Crystal, Space group, Method, Result
orthorhombic AlInBa₃Ge₂, Imm2, DFT (r2SCAN), "abs. cross section per particle volume (small sphere in water, 400–700 nm) 13 μm²/μm³; abs. cross section per particle volume (small sphere in water, 700–1350 nm) 4.4 μm²/μm³"
orthorhombic Bi₃Hf₄S, Pmmn, r2SCAN+rVV10, calculated E_g (with SOC) 0.00 eV